Calculations on ordered Ba₀.₅Ca₀.₅Ag₂Sn₂ (No. 65) with HSE12s yield an electronic DOS in a window of about ±0.4 eV centered on the Fermi energy of 0.324 states/eV per atom.